Calculated properties

crystal; symmetry; case; method; unit cell dimension a [Å]; b-axis length [Å]; c-axis lattice parameter [Å]; mass density [g/cm3]; mean nearest-neighbour distance [Å]; shortest O–X distance (X in the first shell) [Å]
monoclinic SnSi2O6; No. 5; -1.5% uniaxial strain along [100]; DFT (PBEsol); 9.063; 4.878; 5.709; 3.565; 1.661; 1.622